ReCsN<sub>2</sub>F<sub>2</sub> [C2/c, no. 15]; GGA-PBEsol; average bond length from Cs to its 10 closest atoms: 3.098 angstrom